Calculated properties

Crystal, Space group, Theory, Density of states within about 0.2 eV of the Fermi energy [states/eV per atom], Mean Fermi velocity ⟨vF⟩ [10⁵ m/s]
AgAl3, "I4/mmm, tetragonal", PBE+SOC, 0.331, 13.32